At the PBEsol on rescaled r2SCAN geometries level, argon trapped by the carbon vacancy in titanium aluminum carbide Ti2AlC (space group No. 194) (remark: not checked against measurements) shows a log10 of the vacancies per host atom needed to trap half of the Ar (100 °C) of -9.1, a log10 of the vacancies per host atom needed to trap half of the Ar (400 °C) of -5.2 and a log10 of the vacancies per host atom needed to trap half of the Ar (800 °C) of -3.4.